Calculated properties

compound & symmetry & system & theory & result & measured \\
\hline
WCr2B3 & Amm2, No. 38 & +2% biaxial strain in the (001) plane & DFT (PBEsol) & lattice constant a 9.050 angstrom; cell parameter along the b axis 3.068 angstrom; lattice parameter c 7.927 angstrom; volumetric mass density 9.665 g cm⁻³; mean nearest-neighbour distance 2.013 angstrom; shortest bond length from B to its first coordination sphere 1.767 angstrom & - \\
Y6InAlN8 & C2/m & +0.75% uniaxial strain along [100] & DFT (PBEsol) & lattice constant a 21.84 angstrom; cell parameter along the b axis 3.377 angstrom; lattice parameter c 5.835 angstrom; volumetric mass density 6.100 g cm⁻³; mean nearest-neighbour distance 2.330 angstrom; shortest bond length from Al to its first coordination sphere 2.199 angstrom & - \\
EuNi10P2 & P4/nmm, No. 129 & - & PBE+U & lattice constant a 8.199 angstrom; lattice parameter c 4.645 angstrom & - \\
klockmannite CuSe & - & at 2.5 GPa & DFT (PBEsol) & lattice constant a 3.926 angstrom; lattice parameter c 16.97 angstrom; volumetric mass density 6.269 g cm⁻³; mean nearest-neighbour distance 2.325 angstrom; shortest bond length from Cu to its first coordination sphere 2.267 angstrom; longest Cu bond length in the first coordination shell 2.412 angstrom & CuSe (P63/mmc) at ambient pressure: density 5.99 g/cm³ (298 K); CuSe (klockmannite, P63/mmc) at ambient pressure: a = 3.938, c = 17.25 Å \\